First-principles data

dielectric-dependent PBE0 predicts that an amorphous B0.9Be0.1O1.45/GaN stack (remark: a learned potential made the glass) has a theoretical Eg (insulator) of 10.017 eV.
dielectric-dependent PBE0 gives an amorphous P2O5/single-layer MoS2 stack (remark: a learned potential made the glass; this method failed its lab check) a theoretical Eg (insulator) of 8.908 eV.
dielectric-dependent PBE0 predicts that an amorphous Sc0.9Ga0.1O1.5/GaN stack (remark: a learned potential made the glass) has a theoretical Eg (insulator) of 5.910 eV.
dielectric-dependent PBE0 gives an amorphous Y0.9Be0.1O1.45/GaN stack (remark: a learned potential made the glass) a theoretical Eg (insulator) of 5.718 eV.
dielectric-dependent PBE0 predicts that an amorphous Si0.9Zn0.1O1.9/GaN stack (remark: a learned potential made the glass) has a theoretical Eg (insulator) of 8.902 eV.
dielectric-dependent PBE0 gives an amorphous Ga0.6Si0.4O1.46N0.16/GaN stack (remark: a learned potential made the glass) a theoretical Eg (insulator) of 5.711 eV.
dielectric-dependent PBE0 predicts that an amorphous Ca0.9Sc0.1O1.05/4H-SiC stack (remark: a learned potential made the glass) has a theoretical Eg (insulator) of 4.971 eV.
dielectric-dependent PBE0 gives an amorphous Ho0.8Zr0.2O1.37N0.15/GaN stack (remark: a learned potential made the glass; 4f levels left out) a theoretical Eg (insulator) of 4.779 eV.
dielectric-dependent PBE0 gives an amorphous Ti0.7Al0.3O1.85/Si3Ge stack (remark: a learned potential made the glass; this method failed its lab check) a theoretical Eg (insulator) of 5.291 eV.
dielectric-dependent PBE0 predicts that amorphous Ge0.8Al0.2O1.9 on GaN (remark: a learned potential made the glass) has a theoretical Eg (insulator) of 6.558 eV.
dielectric-dependent PBE0 gives an amorphous Hf0.9Si0.1O2/GaN stack (remark: a learned potential made the glass) a theoretical Eg (insulator) of 6.476 eV.
dielectric-dependent PBE0 predicts that an amorphous Al0.7Ti0.3ON0.43/GaN stack (remark: a learned potential made the glass) has a theoretical Eg (insulator) of 4.454 eV.
dielectric-dependent PBE0 gives amorphous Zr0.6Al0.4O1.8 on Si (remark: a learned potential made the glass; this method failed its lab check) a theoretical Eg (insulator) of 6.080 eV.
dielectric-dependent PBE0 gives an amorphous Nb2Si2O9/4H-SiC stack (remark: a learned potential made the glass) a theoretical Eg (insulator) of 6.694 eV.
dielectric-dependent PBE0 gives amorphous B0.6Sc0.4O1.5 on 4H-SiC (remark: a learned potential made the glass) a theoretical Eg (insulator) of 7.756 eV.
dielectric-dependent PBE0 predicts that an amorphous Si0.9P0.1O1.76N0.2/GaN stack (remark: a learned potential made the glass) has a theoretical Eg (insulator) of 8.492 eV.
dielectric-dependent PBE0 predicts that an amorphous B0.9P0.1O1.6/Si stack (remark: a learned potential made the glass; this method failed its lab check) has a theoretical Eg (insulator) of 10.512 eV.
dielectric-dependent PBE0 predicts that an amorphous BO0.6N0.6/4H-SiC stack (remark: a learned potential made the glass) has a theoretical Eg (insulator) of 6.899 eV.
dielectric-dependent PBE0 predicts that an amorphous Ti0.7Hf0.3O2/4H-SiC stack (remark: a learned potential made the glass) has a theoretical Eg (insulator) of 4.916 eV.
dielectric-dependent PBE0 gives an amorphous Si0.7Zr0.3O1.45N0.36/InP stack (remark: a learned potential made the glass; this method failed its lab check) a theoretical Eg (insulator) of 6.489 eV.
dielectric-dependent PBE0 predicts that amorphous Sc0.7Hf0.3O1.41N0.16 on GaN (remark: a learned potential made the glass) has a theoretical Eg (insulator) of 4.920 eV.
dielectric-dependent PBE0 gives an amorphous Si0.5Ti0.5O1.71N0.19/4H-SiC stack (remark: a learned potential made the glass) a theoretical Eg (insulator) of 5.582 eV.
dielectric-dependent PBE0 predicts that an amorphous Ga0.7Al0.3O1.5/Ge stack (remark: a learned potential made the glass; this method failed its lab check) has a theoretical Eg (insulator) of 5.377 eV.
dielectric-dependent PBE0 predicts that an amorphous Ga0.8Ba0.2O1.4/InAs stack (remark: a learned potential made the glass; this method failed its lab check) has a theoretical Eg (insulator) of 5.283 eV.